First-principles data

AlIn3Cu4Se8 [P1, triclinic], Pb incorporated on the In sublattice (PbIn) (site 1 of 3), site fraction 1/6 | r²SCAN+SOC (remark: doubtful: it includes the strain energy of another functional's geometry) | substitution energy E_sub: 1.4 eV
LiO2Cl [P42/ncm, tetragonal], two-dimensional structure, 3-layer slab | MVS | m_e*: 0.86 m0
TaZr2HfN4 [P3m1, trigonal] | r2SCAN | lattice parameter a: 3.110 Å | lattice parameter c: 11.01 Å
Sn3Yb5 [I4/mcm, tetragonal], neutral vacancy on the Sn sublattice (VSn) (10-fold site), 32-atom host supercell | HSE06 (remark: doubtful) | density of electronic states g(E) within roughly 0.4 eV on either side of the Fermi level: 0.441 states/eV per atom
calcite-type FeBO3, neutral native B interstitial (B_i), 40-atom host supercell | PBEsol | maximum atomic displacement in the host lattice: 1.058 Å
Tl2MoNaF6 [Fm-3m, cubic], Pb incorporated on the Tl sublattice (PbTl), site fraction 1/6 | PBEsol+DMFT | largest paramagnetic-state d-shell local moment at long times: 2.859 μB | max. d-shell μ_inst: 2.954 μB
(1 1 0) SrHN surface [I4mm, tetragonal], 10.6 Å thin film | LDA (remark: doubtful: it includes the strain energy of another functional's geometry) | surface energy σ: 0.4 J/m^2
B11 AuTi [P4/nmm, tetragonal], Mo incorporated on the Au sublattice (MoAu), site fraction 1/16 | HSE12s | density of electronic states g(E) within roughly 0.4 eV on either side of the Fermi level: 0.416 states/eV per atom
Al3B2N5 [R3m, rhombohedral], neutral vacancy on the N sublattice (VN) (site 5 of 5), 40-atom supercell, elemental reference states | PET-OMat-S (machine-learned potential) | formation energy E_f: 4.1 eV
LaZnSn [P63/mmc] | MS-PBEl | density of electronic states g(E) within roughly 0.4 eV on either side of the Fermi level: 0.256 states/eV per atom
GaCrSe3 [P21/m, monoclinic], two-dimensional structure, 1 ML | HISS | ionisation energy: 6.3 eV
(1 0 1) ZnBaSe2 surface [P42/m, tetragonal], 4.3 Å thin film | PBEsol | surface energy σ: 0.4 J/m^2
Cu2MgSe2 [R-3m, rhombohedral] | MS2 (remark: doubtful: it includes the strain energy of another functional's geometry) | formation energy per atom: -0.5 eV per atom
AlIn2ScN4 [Amm2, orthorhombic], Mg incorporated on the Sc sublattice (MgSc), site fraction 1/4 | HSE06 | computed max. energy gap near E_F: 1.914 eV | computed HOMO-LUMO gap: 0.000 eV | net spin magnetization integrated over the cell: 1 μB | highest spin magnetic moment among all atomic sites: 0.145 μB
(11-20) GaCaLiF6 surface [P312, trigonal], 7.6 Å thin film | r²SCAN-L | electron affinity (EA): 2.8 eV
AlZn2AgS4 [I-42m, tetragonal], Au incorporated on the Zn sublattice (AuZn), site fraction 1/8 | TASK | net spin magnetization integrated over the cell: 0.992 μB | highest spin magnetic moment among all atomic sites: 0.238 μB
(1 0 0) Co2Ti2Y surface [I4/mmm, tetragonal], 16.4 Å thin film | PBEsol | computed band gap E_g: 0.0 eV
SnGe3 [P-1, triclinic], Pb incorporated on the Sn sublattice (PbSn) (next to 2 Ge and 2 Sn), site fraction 1/8 | LDA | density of electronic states g(E) within roughly 0.4 eV on either side of the Fermi level: 0.101 states/eV per atom
AlInTe3 [Cmc21, orthorhombic] | rVV10 | cell volume per atom: 34 Å³/atom
NaRbTeBr6 [P312, trigonal] | PBEsol | G_VRH: 2.81 GPa | isotropic Young's modulus in the Voigt–Reuss–Hill (VRH) scheme: 7.61 GPa | c11: 15.52 GPa | c12: 10.08 GPa | c13: 6.84 GPa
(1 1 0) GaPt4Sc5 surface [P4/mmm, tetragonal], 9.3 Å thin film | PBEsol | work function Φ: 3.8 eV
GeO2 [Ima2, orthorhombic], Sn incorporated on the Ge sublattice (SnGe), 25% Sn-doped | HSE06 | computed max. energy gap near E_F: 5.014 eV | computed HOMO-LUMO gap: 5.014 eV; vs expt.: undoped GeO2 (amorphous): optical gap = 5.6 eV (absorption edge, fused glass)
HfCo2Si2 [I4/mmm, tetragonal], Li incorporated on the Hf sublattice (LiHf), site fraction 1/5 | vdW-DF-C09 | density of electronic states g(E) within roughly 0.4 eV on either side of the Fermi level: 0.517 states/eV per atom
CdClI [P21/m], sheet, 1 layer | rVV10 | ionisation energy: 6.5 eV